According to harmonic transition-state theory on rev-vdW-DF2, the surface reaction N<sub>2</sub>H<sub>4</sub>(ads) → NH<sub>2</sub>NH(ads) + H(ads) on Ru(0001) precovered with 1.3 ethylcyclopentadienyl groups per nm² (1.59 nm² cell) (remark: this method missed its lab check on clean surfaces' barriers; any barrier to entering the layer is left out) has a log10 of the reactive sticking probability at 300 °C, assuming no blocking by the layer of 0.0. At the harmonic transition-state theory on r2SCAN+rVV10//rev-vdW-DF2 level, the reaction Mo(CH2CHCH2)Cp(CO)2* → Mo(CH2CHCH)Cp(CO)2* + H* on Mo(110) precovered with 1.7 CH2CHCH2 per nm² (1.75 nm² cell) (remark: the same calculation in rev-vdW-DF2 missed its lab check on clean surfaces' barriers; may be too fast, as any rise to the separated fragments isn't counted) shows a log10 of the reactive sticking probability at 300 °C, assuming no blocking by the layer of 0.0. According to harmonic transition-state theory on rev-vdW-DF2, the reaction C2H4* → CH2CH* + H* on Rh(111) precovered with 6.0 CH3C per nm² (1.01 nm² cell) (remark: this method missed its lab check on clean surfaces' barriers; any barrier to entering the layer is left out) has a log10 of the reactive sticking probability at 300 °C, assuming no blocking by the layer of -0.7.